First-principles data

When Pd substituting for Ir in PuIr3B2 [P6/mmm] (1 in 18) is calculated with DFT-HSE06 (remark: doubtful: it includes the strain energy of another functional's geometry), the substitutional energy is -0.90 eV.